First-principles data

crystal  symmetry  method  remark  result
Ba2PmBiO6  C2/m  r²SCAN  -  ρ 7.28 g/cm³; E_hull (compound itself excluded from the hull) -94 meV atom⁻¹
WBaN3  P2_1/c  r²SCAN  -  cell volume per atom 16.8 Å³/atom
Cs2Cd2In  I4/mmm  r²SCAN  -  ρ 4.92 g/cm³; cohesive energy 1.32 eV atom⁻¹; electronic DOS g(EF) 0.64 per eV per atom
NdLiSe2  R-3m  HSE06  4f levels left out  computed minimum vertical gap between the valence and conduction bands 3.09 eV